At the r2SCAN on r2SCAN+rVV10 geometries level, a surface Hf atom (bonded to 6 O, and to S of the adsorbate; 3.3 Å below the adsorbate-free surface's top heavy atom) beside intact adsorbed HexSH on am-HfO2 with a surface OH concentration of 6.7 per nm² (coverage 0.84 × 10¹⁴ cm⁻²) (remark: one small patch, and a learned potential made the glass) shows a ground-state Bader charge of Hf of 2.60 e and a Hf Bader charge (core-hole state, incl. hole charge) of 2.72 e.